{"formula": "OH-terminated m-HfO2(-111) (terminal OH: 2.3 nm⁻², bridging OH: 2.3 nm⁻²)", "case": "C atom (bonded to 2 H, C and S) of intact adsorbed BuSH, coverage = 0.76/nm2", "xc": "HSE06 ΔSCF on r2SCAN+rVV10 geometries", "remark": "its lab check passed, but had no case like this", "binding energy Eb of the carbon 1s level with respect to the vacuum level of the surface without adsorbates (calibrated to one measured line) [eV]": 290.57}
{"formula": "bare (0001)-oriented cobalt surface", "case": "O atom (in CO; bonded to C) of reacted Mo(CO)6 (split into C5MoO5 (on Co) and CO (on Co)), coverage = 1.19/nm2", "xc": "r2SCAN ΔSCF on r2SCAN+rVV10 geometries", "remark": "its lab check passed, but had no case like this; other products may be lower", "EB(O 1s) (EF = 0, calibrated to one experimental line) [eV]": 530.77}
{"formula": "1T-PdTe2", "case": "r2SCAN-relaxed structure", "xc": "r2SCAN with spin–orbit coupling + Boltzmann transport with a constant mean free path", "remark": "the same calculation in r2SCAN missed its lab check; without dispersion, so weakly bound layers or chains may lie too far apart", "ordinary RH (B ∥ a, B → 0, 295 K) [×10⁻¹⁰ m³/C]": -4.80, "ordinary Hall coefficient R0 in the low-field limit (T = 295 K, H ∥ c, negative for electrons) [×10⁻¹⁰ m³/C]": -4.82, "orientationally averaged weak-field ordinary Hall coefficient at 295 K [×10⁻¹⁰ m³/C]": -4.81}
{"formula": "gas-phase dissociative ionization e⁻ + Si(vinyl)F3 → Si(vinyl)F2⁺ + F + 2 e⁻", "xc": "B2GP-PLYP-D3(BJ)//ωB97X-D3(BJ)", "remark": "not checked against measurements", "0 K thermochemical threshold energy [eV]": 14.37}
{"formula": "the aqueous cleavage of the Ge-Si bond of Ge(OH)3-SiH3 (a cluster model of SiGe) by water", "case": "3 further explicit waters, in pure water, associative path", "xc": "r2SCAN-D4/SMD//B3LYP-D4", "remark": "this method missed its lab check", "relative Gibbs energy of the pre-reactive complex (25 °C, separated reactants as zero) [kJ/mol]": 7.9, "ΔG for forming the first intermediate, an adduct, from the separate reactants at 25 °C [kJ/mol]": 68.1, "Gibbs free energy of TS2 (Ge–Si bond cleavage) relative to the separated reactants at 25 °C [kJ/mol]": 159.8, "Gibbs free energy change at 25 °C from the separated reactants to the second intermediate, with the bond broken and a new group bonded to the central atom [kJ/mol]": 152.9, "ΔGPC relative to isolated reactants (T = 25 °C) [kJ/mol]": -4.9}
{"formula": "amorphous SiO2 with 4.1 OH per nm², carrying the product of Mo(CO)6 → Mo(CO)5* + CO", "case": "reaction Mo(CO)5* + H2 → Mo(CO)5(H2) (which leaves the surface), 1.45 nm² cell, gas at 10 Pa", "xc": "transition-state theory on rev-vdW-DF2//r2SCAN+rVV10", "remark": "not checked against measurements; one patch of a glass that a learned potential made; the slab has a lower form", "log10 of the net rate per site in s⁻¹ at 150 °C, for this reaction in the absence of competing ones": -0.3, "log10 of the net rate per site in s⁻¹ at 250 °C, for this reaction in the absence of competing ones": 0.6, "log10 of the net rate per site in s⁻¹ at 350 °C, for this reaction in the absence of competing ones": 1.2, "log10 of the net rate per site in s⁻¹ at 450 °C, for this reaction in the absence of competing ones": 1.7}
{"formula": "IrSi", "sg": "Pnma", "case": "0.2 at.% excess Si", "xc": "r2SCAN + transition-state theory with r2SCAN vibrations", "remark": "this method missed its lab check on diffusion in compounds; the perfect crystal would probably distort at 0 K; a lower path may exist; the crystal distorts easily, so it may depend on the cell; may not be converged with the cell's size", "activation energy for net-transport (not tracer) diffusion of Ir along the b axis at 300 °C [eV]": 2.53, "log10 D_Ir (cm²/s) at 100 °C, ∥ b, net transport, not tracer": -40.8, "log10 D_Ir (cm²/s) at 300 °C, ∥ b, net transport, not tracer": -28.8, "log10 D_Ir (cm²/s) at 400 °C, ∥ b, net transport, not tracer": -25.5, "pre-exponential factor of the net-transport (non-tracer) diffusion coefficient of Ir along the b axis [cm²/s]": 3e-07, "Va of D_Ir parallel to the b-axis (net-transport diffusivity, not tracer) [atomic volumes]": 1.10}
{"formula": "CuAl2", "sg": "No. 140", "case": "substrate-free layer, 2.9 nm thick, parallel to the (100) plane, [001] transport at 300 K, 29-atomic-layer slab with two Al-terminated surfaces, each cleaved 1.09 Å above the underlying Al layer", "xc": "PBEsol on rescaled r2SCAN geometries", "remark": "not checked against measurements", "conductance per unit width in the ballistic limit (Fermi energy shifted by -0.2 eV) [G₀/nm]": 34.2, "conductance per unit width in the ballistic limit (Fermi energy shifted by -0.1 eV) [G₀/nm]": 35.2, "conductance per unit width in the ballistic limit (Fermi energy shifted by +0.1 eV) [G₀/nm]": 33.4, "conductance per unit width in the ballistic limit (Fermi energy shifted by +0.2 eV) [G₀/nm]": 33.2}
{"formula": "low-density non-crystalline InGaZnO4 (mass density 5.24 g/cm³)", "case": "O atom (neighbours Ga at 1.81 Å (which has 4 O), Ga at 1.87 Å (4 O), In at 2.23 Å (6 O)), pristine, quenched model 3", "xc": "r2SCAN ΔSCF", "remark": "not checked against measurements; a learned potential made the glass", "O 1s core-level shift (CLS) from the mean O binding energy in the pristine film [eV]": 0.17}
{"formula": "4H-SiC", "case": "iridium in an interstitial position, net spin moment: 1 μB for charge +2, 0 μB for charge +1, metastable defect configuration for charge +1", "xc": "HSE06 hybrid DFT", "remark": "one charge is never the lowest (negative U); a lower electronic state was found; such values missed their lab check", "luminescence band width at 0 K for capture of an electron by the defect with charge +2 [eV]": 0.30, "0 K emission peak width (FWHM) for capture of a VBM hole by the +1 charge state [eV]": 0.35}
{"formula": "β-Si3N4(0001) with NH2 and NH coverages of 6.0 and 6.0 nm⁻²", "case": "etch step (*N)2SnF2 + HCl(g) → (*N)SnClF2 + *NH (HCl breaking the Sn-N back bond; once the site has reacted with 1 HF; Sn in place of the reacting Si atom; the site also has a dative bond to *NH2), A_cell = 1.50 nm²", "xc": "rev-vdW-DF2//r2SCAN+rVV10", "remark": "r2SCAN+rVV10 missed its lab check on barriers; a higher saddle may lie on the way; a lower adsorbed state, with the proton already passed, may exist; a proton is already shared or passed in the adsorbed state", "E_act (adsorbed reactants → TS) [eV]": 2.86}
{"formula": "Ge-substituted wurtzite Al0.75Sc0.25N (cation-site fraction 12.5%) with compensating cation vacancies (cation-site fraction 4.17%)", "case": "zero stress, one Al28Sc12Ge6N48 special quasirandom structure (SQS)", "xc": "HSE06 hybrid DFT", "remark": "not checked against measurements", "cell length a [angstrom]": 3.238, "lattice constant c [angstrom]": 4.999}
{"formula": "clean C54-TiSi2(001)", "case": "C atom (bonded to 3 H and N; one of 6 alike) of intact adsorbed HfCp(NMe2)3, coverage = 0.64/nm2", "xc": "r2SCAN ΔSCF on r2SCAN+rVV10 geometries", "remark": "not checked against measurements; the thin slab distorts; the surface is metastable, as it has a lower form; partly dissociated, with a bond stretched by over 18%; the hole is probably overscreened in this small cell; a charge-transfer final state, so the main line may lie higher", "work-function-corrected C 1s BE shift (adsorbate-free surface Φ added) relative to C coordinated to 3 H and one N in tris(dimethylamino)cyclopentadienylhafnium vapor [eV]": -0.95, "final-state (screening) part of the C 1s shift (relative to C bonded to 3 H and N in gaseous HfCp(NMe2)3, after adding the adsorbate-free surface's work function) [eV]": -1.49}
{"formula": "hydroxylated monoclinic ZrO2(-111), with 4.5 bridging OH per nm²", "case": "reaction O-H* + HfCl4 → O-HfCl3* + HCl at a full inhibitor layer of butanal (bound by butanal + H* → C4H9O*; 3.0 per nm²), 1.33 nm² cell", "xc": "rev-vdW-DF2//r2SCAN+rVV10", "remark": "not checked against measurements; a lower path may exist; from a constrained structure, not a true saddle; the top may be a constrained point on the way into the layer", "ETS relative to the separated reactants [eV]": 0.14, "shift of the transition-state energy by the inhibitor, inhibited less uninhibited surface, each at its best site [eV]": 2.10}
{"formula": "2×1-reconstructed Si(001) with all other surface sites terminated by Cl", "case": "reaction SiF4(g) → SiF3* + F* (dissociative adsorption) at the two atoms of one dimer (bare Si and bare Si), A_cell = 2.36 nm²", "xc": "r2SCAN+rVV10", "remark": "its k-points omit Γ, so the gap may be too wide", "highest occupied level of the slab relative to the vacuum level before the reaction [eV]": -6.06, "vacuum-aligned lowest empty level of the slab before the surface reaction [eV]": -4.90}
{"formula": "a Si dangling bond (backed by three C) near the interface of SiO2 on the polar faces of 4H-SiC (model 3)", "case": "0.6 Å into the 4H-SiC from interface 1, the Si face, (0001), of 4H-SiC against SiO2, total charge 0, reaction: Si• + H2 → Si-H + H", "xc": "RPBE", "remark": "one path at one site in one model; the released atom ends up bonded, not free; the same calculation in HSE06 missed its lab check", "energy at the top of the minimum-energy path relative to the unreacted neutral dangling bond and isolated H2 [eV]": 0.85, "final-state energy relative to the isolated neutral dangling bond and gas-phase H2 [eV]": -1.00, "E(separated products) − E(separated reactants) [eV]": 0.88}
{"formula": "antipolar orthorhombic (Pbca) Hf0.5Zr0.5O2 with Gd on 6.25% of the cation sites, Ce on 3.12% of the cation sites and compensating vacancies on 1.56% of the O sites", "case": "stress-free, one quasi-random Zr15Hf14Gd2CeO63 cell", "xc": "DFT-LDA", "remark": "not checked against measurements; 4f levels left out", "calculated band-gap energy (counting any defect levels) [eV]": 1.92}
{"formula": "aqueous cleavage of the Si-H bond of Si(OSiH3)3-H (a cluster model of silicon's native oxide) by water (helped by ethylenediamine)", "case": "3 additional explicit water molecules, 1 M etchant, associative mechanism", "xc": "LC-ωPBE-D3(BJ)/SMD//B3LYP-D4", "remark": "this method missed its lab check", "relative Gibbs energy of the pre-reactive complex (25 °C, separated reactants as zero) [kJ/mol]": 28.5, "Gibbs energy of activation for TS1 measured from the separated reactants (Si-O formation and H transfer, 25 °C) [kJ/mol]": 50.8, "G_rel of the intermediate (adduct, 25 °C, separated reactants as reference) [kJ/mol]": 28.3, "ΔG(separated reactants → TS2) at 25 °C (2 H transfers with Si–H bond breaking) [kJ/mol]": 65.6, "ΔGPC relative to isolated reactants (T = 25 °C) [kJ/mol]": -76.4}
{"formula": "Ge(100)-(2×1), with one H on each dimer atom", "case": "etch step (*Ge)2(*GeH)GeH + H2O(g) + H2O(g) → (*Ge)2GeH(OH) + *GeH2 + H2O(g) (H2O breaking the Ge-Ge dimer bond, with a second H2O as the proton's relay), 1.28 nm² cell", "xc": "HSE06-D3(BJ)//r2SCAN+rVV10", "remark": "not checked against measurements", "simultaneous adsorption energy of both reactant molecules (below zero when bound) [eV]": -0.53, "relative energy of the separated products (separated reactants = 0) [eV]": 0.13, "E(adsorbed products) − E(separated reactants) [eV]": -0.22, "energy required to desorb the volatile reaction product [eV]": 0.35}
{"formula": "sinoite (Si2N2O)", "case": "nitrogen-on-oxygen antisite defect, charge -1, atom: N with 2 Si at 1.62 Å, part of the defect", "xc": "HSE06 ΔSCF on r2SCAN geometries", "remark": "such values missed their lab check", "ΔEB(N 1s) relative to the perfect crystal [eV]": -3.44}
{"formula": "AlSb", "sg": "F-43m", "case": "P on Sb's site, neutral", "xc": "PBEsol (partly with r2SCAN force constants) + T-matrix and Boltzmann transport", "remark": "the same calculation in r2SCAN missed its lab check", "lattice contribution to the thermal conductivity at room temperature with 1 × 10¹⁷ defects per cm³ [W/m-K]": 40.7, "lattice thermal conductivity at room temperature for a defect concentration of 1 × 10¹⁸ cm⁻³ [W/m-K]": 40.3, "phonon thermal conductivity at room temperature and a defect density of 1 × 10¹⁹ cm⁻³ [W/m-K]": 37.4, "lattice thermal conductivity at room temperature for a defect concentration of 1 × 10²⁰ cm⁻³ [W/m-K]": 25.7, "κph (T = 300 K, n_def = 1 × 10²¹ cm⁻³) [W/m-K]": 10.7}
{"formula": "adlayer of iPr-amd on Ni-terminated δ-Ni2Si(100) (axes b < a < c)", "case": "1.57 nm² cell, iPr-amd: N,N'-diisopropylacetamidinate", "xc": "rev-vdW-DF2", "remark": "a forced packing, past saturation", "work function at a coverage of 2.5 per nm² [eV]": 3.31, "mean Bader charge per adsorbate at 2.5 per nm² [e]": -0.64}
{"formula": "gaseous Cr(CO)2", "case": "name: dicarbonylchromium", "xc": "binary-encounter-Bethe (BEB) theory on Hartree-Fock orbitals with an ωB97M-V threshold", "remark": "not checked against measurements; Hartree-Fock's electronic state may differ from DFT's; spin-contaminated", "total electron-impact ionization cross section at 8 eV [Å²]": 0.472, "total electron-impact ionization cross section at 10 eV [Å²]": 0.862, "total electron-impact ionization cross section at 12 eV [Å²]": 1.24, "total electron-impact ionization cross section at 15 eV [Å²]": 1.98, "total electron-impact ionization cross section at 20 eV [Å²]": 3.44, "total electron-impact ionization cross section at 30 eV [Å²]": 6.05}
{"formula": "aqueous reaction Si(NH2)2NH(SiH2NH)2 (ring cluster model of silicon nitride) + H3O⁺ with acid hydrolysis of the Si–N bond at Si(NH2)2-NH", "case": "3 additional explicit water molecules, 1 M etchant, associative mechanism", "xc": "ωB97M-V/SMD//B3LYP-D4", "remark": "this method missed its lab check; probably overstates the barrier, as another protonated group would leave first; another path, with a much lower barrier, may be taken instead; ωB97M-V's Si-N barriers are far below those from measured etch rates", "Gibbs energy of activation at 25 °C taken as the largest increase from the reactants or any preceding minimum [kJ/mol]": 68.9, "log10 of the per-bond transition state theory rate in s⁻¹ at 25 °C in 1 M etchant": 0.7}